- free-standing Hf$_{0.5}$Zr$_{0.5}$O$_2$ slab (parent phase: monoclinic P21/c, orientation: (110), cation layers: 8), alternating Hf and Zr planes, bare surfaces: r2SCAN+rVV10 (remark: the same calculation in HSE06 missed its lab check; the k-mesh can miss a band edge) bulk-referenced IP of the surface with the higher vacuum energy 6.16 eV, bulk-referenced IP of the surface with the lower vacuum energy 6.11 eV
- vacuum-separated HfO$_2$ (111) slab containing 5 cation planes and constructed from the non-centrosymmetric orthorhombic structure (space group Pca2_1), polarized along c, with F⁻ adsorbates on the positive surface and fluorine substituted for oxygen on the negative, each at a coverage of 2 per 45 Å²: r2SCAN+rVV10 (remark: not checked against measurements; the k-mesh can miss a band edge) ionization energy I at the face with positive polarization charge 6.55 eV, IP on the negative side of the polarization 6.50 eV, electron affinity (EA) on the face with positive polarisation charge 1.91 eV, E$_{ea}$ (negatively polarised face) 1.86 eV, calculated band gap (counting any surface states) 4.64 eV
- slab model of the tetragonal ZrO$_2$ (110) surface (P42/nmc, free-standing, 8 cation layers), indexed with a = 3.6 Å, b = 3.6 Å, c = 5.2 Å, slab cell relaxed in plane, per-area values normalized to the as-cut area, no adsorbates: r2SCAN+rVV10 (remark: the same calculation in HSE06 missed its lab check; the k-mesh can miss a band edge) ionisation potential from the bulk valence band maximum averaged over the two faces 8.18 eV